With LDA, we obtain for GaB<sub>2</sub>NAs<sub>2</sub> [P3m1] a formation enthalpy of -0.35 eV/atom. With HSE06, we obtain for La<sub>4</sub>Ba<sub>2</sub>SO<sub>7</sub> [R3m] (biaxial ε<sub>∥</sub> = +4.5%, (0001) plane) a lowest zone-centre optic mode frequency (negative when imaginary) of 52.74 cm^-1. With HSE06, we obtain for Sn<sub>2</sub>NiAuPd [P3m1] (biaxial ε<sub>∥</sub> = +0.5%, (10-10) plane) a volume of 18.3 Å^3/atom. With HSE06, we obtain for rhombohedral CuScO<sub>2</sub> (biaxial ε<sub>∥</sub> = +1%, (11-20) plane) a lattice parameter along the a axis of 3.241 Å, a c of 17.23 Å, a ρ<sub>calc</sub> of 4.505 g/cc, a mean nearest-neighbor separation of 1.916 Å, a distance from oxygen to the closest atom in its first coordination shell of 1.847 Å and a maximum distance from O to its first-shell neighbors of 1.847 Å. As measured, unstrained CuScO2 (delafossite, R-3m) has a = 3.22, c = 17.099 Å.